According to TM, Al2AsP (space group C2/m, monoclinic) (remark: doubtful) has a direction-averaged hole mass m_h (harmonic mean) of 0.309 m0.
At the rVV10 level, N2O2S3 (space group C2/c, monoclinic) (pressurized to 8 GPa) shows a lowest Γ-point phonon frequency excluding acoustic modes (imaginary reported as negative) of 64.03 cm-1.
According to r²SCAN, FrNa2AsTe4 (space group I-42m) has a direction-averaged hole mass m_h (harmonic mean) of 1.335 m0.
According to r²SCAN+rVV10, WRh2 (space group Cmcm) has an electronic density of states near the Fermi level (within about 0.2 eV) of 0.607 states/eV per atom.
At the TM level, CdKLiO2 (space group P3m1, trigonal) shows a ΔE_f of -1.37 eV per atom.
According to DFT-LDA, WTi4C5 (space group I4/m) (remark: doubtful: it includes the strain energy of another functional's geometry) has a ΔE_f of -0.80 eV per atom.
At the EV93 level, Al2GeSe (space group I-42d, tetragonal) ((001) biaxial strain, ε = +2%) shows a mean electronic dielectric constant ε_∞ of 9.690 and a polarization-averaged long-wavelength refractive index of 3.113.
At the BEEF-vdW level, CaLi (space group Pm-3m, cubic) shows an electronic density of states near the Fermi level (within about 0.2 eV) of 0.955 states/eV per atom and an average Fermi velocity of 5.236 10⁵ m/s.
According to GGA-PBEsol, Au7Ga (space group Fm-3m) (remark: without LO-TO splitting) has a highest-frequency Γ mode without LO–TO splitting of 158 cm-1.
At the MACE-MPA-0 (machine-learned potential) level, LiRuZn2 (space group P4/mmm, tetragonal) shows an incompressibility of 112 GPa.
According to DFT-LDA, Ge5Si3 (space group Cm, monoclinic) ((010) biaxial strain, ε = -2%) (remark: doubtful: the gap is so narrow that the bands may be crossed or inverted) has a calculated minimum direct band gap of 0.416 eV.
At the HSEsol level, AlSi2Zr2 (space group Immm, orthorhombic) shows a calculated band-gap energy of 0.00 eV.